First-principles data

When Ag₂ZnSnTe₃S [No. 8] is calculated with r²SCAN+rVV10, the atomic volume is 29.1 A^3/atom.
When LuInO3 [P63cm] is calculated with r²SCANh, the calculated min. direct gap is 3.31 eV, the crystal density is 8.34 g/cm^3 and the signed distance to the hull of all other phases (positive above) is 30 meV per atom. Measurements on it find a density of 8.3 g/cm³.